| Formula | System | Functional | Remark | Net spin on all the Hf atoms [electrons] | Net spin on all the N atoms [electrons] | Net spin on all the O atoms [electrons] | Net spin on all the Y atoms [electrons] |
|---|---|---|---|---|---|---|---|
| monoclinic hafnia | nitrogen-yttrium pair (N_O–Y_Hf), charge -1, spin 1/2, on the O site with 4 Hf at a mean 2.20 Å, about C1 symmetry | r²SCAN on HSE06 geometries | this charge is never the stable one | -0.01 | 0.79 | 0.19 | 0.03 |